Q: What does r2SCAN give for cubic BaPaO₃ (space group Pm3̄m, cubic)?
A: The elastic shear modulus is 56 GPa and the elastic modulus is 145 GPa.